Within r²SCAN on HSE06 geometries, N on B's site next to N on B's site in h-BN (P63/mmc) (at the measured lattice, charge -1, spin 1/2, about C1 symmetry, nucleus: B with 3 N at 1.46 to 1.49 Å, 2.5 Å from the atom with the most spin) (remark: a lower, rearranged state exists; in a test radical the isotropic part was over 25% off the all-electron value) is found to have a ¹¹B Fermi contact term A_iso of 11.7 MHz and an A_dip(¹¹B) (A∥ = A_iso + 2A_dip) of 1.80 MHz.